Calculated properties

| Formula | Symmetry | Case | Theory | Remark | Result |
|---|---|---|---|---|---|
| Hg4MgSe5 | No. 119 | (100) surface, d_slab = 8.7 Å | r²SCAN | - | mean NN distance 2.582 Å; distance between the top and bottom atomic planes of the slab 7.119 Å; min. internuclear distance 2.522 Å |
| GaIr3Y2 | No. 194 | (10-10) surface, d_slab = 4.7 Å | r²SCAN | - | mean NN distance 2.688 Å; distance between the top and bottom atomic planes of the slab 3.528 Å; min. internuclear distance 2.538 Å |
| Cl2INa | No. 194 | (11-20) surface, d_slab = 10.9 Å | HSE06 | - | mean NN distance 2.617 Å; distance between the top and bottom atomic planes of the slab 8.997 Å; min. internuclear distance 2.549 Å |
| AuBa2Mg | No. 160 | (11-20) surface, d_slab = 19.0 Å | r²SCAN | - | mean NN distance 3.073 Å; distance between the top and bottom atomic planes of the slab 17.21 Å; min. internuclear distance 2.648 Å |
| AsCaZn | No. 12 | (100) surface, d_slab = 9.8 Å | r²SCAN | - | mean NN distance 2.668 Å; distance between the top and bottom atomic planes of the slab 7.770 Å; min. internuclear distance 2.502 Å |
| cementite-type CCr3 | - | (010) surface, d_slab = 13.2 Å | r²SCAN | - | mean NN distance 2.003 Å; distance between the top and bottom atomic planes of the slab 11.95 Å; min. internuclear distance 1.935 Å |
| Al2C2MoNb3 | No. 156 | (11-20) surface, d_slab = 7.7 Å | r²SCAN | - | mean NN distance 2.254 Å; distance between the top and bottom atomic planes of the slab 6.288 Å; min. internuclear distance 2.002 Å |
| BPd2 | No. 58 | (110) surface, d_slab = 6.9 Å | r²SCAN | - | mean NN distance 2.083 Å; distance between the top and bottom atomic planes of the slab 5.956 Å; min. internuclear distance 2.047 Å |
| AsHfMo | No. 189 | (10-10) surface, d_slab = 18.3 Å | r²SCAN | - | mean NN distance 2.627 Å; distance between the top and bottom atomic planes of the slab 16.73 Å; min. internuclear distance 2.491 Å |
| AsHgP | No. 160 | (11-20) surface, d_slab = 5.1 Å | PBEsol | - | mean NN distance 2.564 Å; distance between the top and bottom atomic planes of the slab 3.138 Å; min. internuclear distance 2.243 Å |
| AgBaGe2Mg | No. 119 | (100) surface, d_slab = 9.0 Å | r²SCAN | - | mean NN distance 2.763 Å; distance between the top and bottom atomic planes of the slab 6.956 Å; min. internuclear distance 2.420 Å |
| Ba3In2Pd7 | - | (100) film, ca. 14 Å thick, in the ordered crystal's own setting, outermost In sites occupied by Ga | PBEsol | doubtful: a label or description may not fit the structure that was computed | mean NN distance 2.786 Å; out-of-plane distance between the outermost atoms 12.39 Å; substituent–host nearest-neighbor distance in the film 2.495 Å |